Simulation summary

According to DFT-PBE, EuBrCl (Pnma) has an energy of formation of -2.24 eV/atom.
At the r2SCAN+U level, KCaCrF₆ (R3) shows an energy of formation of -3.47 eV/atom.
According to DFT-r2SCAN, MgIn₂TeSe₃ (R3m) has an energy of formation of -0.81 eV/atom.
According to DFT-r2SCAN, LaPtGe (P6̄m2) has an energy of formation of -1.18 eV/atom.
According to DFT-r2SCAN, MnFeS₂ (P4̄2c) has an energy of formation of -0.81 eV/atom.
According to DFT-r2SCAN, LaWN₃ (lanthanum tungsten nitride) (C222₁) has an energy of formation of -0.97 eV/atom.
According to DFT-r2SCAN, HfCuSiSb (P4/nmm) has an energy of formation of -0.34 eV/atom.
At the DFT-r2SCAN level, AlRuO4 (C2/m) shows an energy of formation of -1.96 eV/atom.